Task: estimate the r²SCAN result for a metal with a share of the trapped electrons at an O vacancy holding one H (charge -1; with two electrons trapped on metals) in low-density amorphous InGaZnO₄ (5.53 g/cm³) (remark: such values missed their lab check; a learned potential made the glass; some sites may ionize in a larger cell; some sites aren't minima in HSE06; some sites include a lasting rearrangement of the glass; most sites are probably less stable than at charge +1).
Answer: mean abs(C_Q) of ⁶⁷Zn for 10 sites with Zn as that atom 33.2 MHz, smallest magnitude of C_Q = e²qQ/h for ⁶⁷Zn among 10 sites where the species is Zn 17.5 MHz, ⁶⁷Zn NMR quadrupolar coupling magnitude abs(C_Q), highest of 10 Zn sites 50.0 MHz and standard deviation (1σ) of the magnitude of the ⁶⁷Zn quadrupolar coupling constant C_Q over 10 Zn sites 10.0 MHz